Formula  Functional  Remark  Result
elementary step Ir(cyclo[CCHCHCHCH])(C₂H₄)₂(ads) → Ir(C₂H₄)₂(ads) + cyclo[CCHCHCHCH](ads) on the Ir(111) surface  harmonic transition-state theory on rev-vdW-DF2  this method missed its lab check on barriers; an adsorbate's ring lies on the surface, and has nearly left its metal; the saddle has no imaginary mode on a rigid slab; the saddle is mainly another motion than the bond's breaking  log10 of the forward rate constant in s⁻¹ at 200 °C 5.3; log10 of the forward rate constant in s⁻¹ at 300 °C 6.8; log10 of the forward rate constant in s⁻¹ at 400 °C 7.8
reaction AlCpI2* → AlCpI* + I* on Al/Rh-terminated RhAl(110)  harmonic transition-state theory on optB88-vdW//rev-vdW-DF2  the same calculation in rev-vdW-DF2 missed its lab check on barriers; an adsorbate's ring lies on the surface, and has nearly left its metal  log10 of the forward rate constant in s⁻¹ at 200 °C 11.4; log10 of the forward rate constant in s⁻¹ at 300 °C 11.6; log10 of the forward rate constant in s⁻¹ at 400 °C 11.8; lg(k_rev/s⁻¹) at 300 °C, site-normalised, unit coverages 7.2